DFT results

When a bilayer of GaSe-type GaInSe2 (Se-In-Ga-Se from the bottom) on GaSe-type GaInSe2 (Se-Ga-In-Se from the bottom) in AbbA BaaB stacking (sites lettered from the bottom, anions in capitals) is calculated with r2SCAN+rVV10 (remark: not checked against measurements), the interlayer spacing d (between the facing atomic planes) is 3.212 Å and the interlayer breathing frequency ωLB in the rigid-layer model is 24.1 cm⁻¹.
When a bilayer of HfSSe (S-Hf-Se from the bottom) on HfS2 in AbC AcB stacking (sites lettered from the bottom, anions in capitals, strained to a common lattice) is calculated with r2SCAN+rVV10 (remark: not checked against measurements), the interlayer spacing d (between the facing atomic planes) is 3.095 Å, the electrostatic potential jump from the vacuum below to the vacuum above is -8.6 mV, the interlayer shear mode (SM) frequency for rigid layers is 12.7 cm⁻¹, the interlayer breathing frequency ωLB in the rigid-layer model is 29.3 cm⁻¹ and the electron transfer from the bottom layer to the top layer is -0.74 ×10¹² cm⁻².
When a bilayer of α-In2Se3-type In2Te3 (fourfold side up) on α-In2Se3-type In2Te3 (fourfold side down) in AbBcA AbCcA stacking (stacking sequence read from the bottom up, capital letters denote anions) is calculated with rev-vdW-DF2 (remark: not checked against measurements; a layer's own planes slip at some shifts, so it may keep its form only by symmetry; sensitive to the choice of valence shells), the interlayer spacing d (between the facing atomic planes) is 4.064 Å.
We ran r2SCAN+rVV10 on bilayer AlS (GaSe type), antiparallel, AbbA CbbC (stacking sequence read from the bottom up, capital letters denote anions) and found that its interlayer spacing d (between the facing atomic planes) is 3.270 Å, its interlayer shear mode (SM) frequency for rigid layers is 18.5 cm⁻¹ and its interlayer breathing frequency ωLB in the rigid-layer model is 37.2 cm⁻¹.
When a bilayer of PtSSe (S-Pt-Se from the bottom) on PtSSe (Se-Pt-S from the bottom) in AcB CaB stacking (stacking sequence read from the bottom up, capital letters denote anions) is calculated with optB86b-vdW (remark: not checked against measurements; sensitive to the choice of valence shells), the interlayer spacing d (between the facing atomic planes) is 2.703 Å.
We ran rev-vdW-DF2 on a bilayer of SnSSe (S-Sn-Se from the bottom) on HfSe2 in AbC AbC stacking (sites lettered from the bottom, anions in capitals, strained to a common lattice) (remark: not checked against measurements; sensitive to the choice of valence shells) and found that its interlayer spacing d (between the facing atomic planes) is 2.917 Å.
We ran rev-vdW-DF2 on an AbC AcB-stacked antiparallel heterobilayer of MgCl2 on PtS2 (site letters run upward, cations lowercase and anions uppercase, layers constrained to equal in-plane lattice constants) (remark: not checked against measurements) and found that its interlayer spacing d (between the facing atomic planes) is 3.052 Å, its electrostatic potential jump from the vacuum below to the vacuum above is 216.0 mV, its interlayer shear mode (SM) frequency for rigid layers is 19.5 cm⁻¹ and its interlayer breathing frequency ωLB in the rigid-layer model is 35.6 cm⁻¹.
When two CdI2-type PbCl2 monolayers stacked antiparallel in AbC AcB stacking (stacking sequence read from the bottom up, capital letters denote anions) is calculated with rev-vdW-DF2 (remark: not checked against measurements), the interlayer spacing d (between the facing atomic planes) is 2.686 Å, the electrostatic potential jump from the vacuum below to the vacuum above is -80.7 mV, the interlayer shear mode (SM) frequency for rigid layers is 17.7 cm⁻¹, the interlayer breathing frequency ωLB in the rigid-layer model is 25.2 cm⁻¹ and the change in average atomic-site electrostatic potential from the bottom layer to the top layer is -81.4 mV.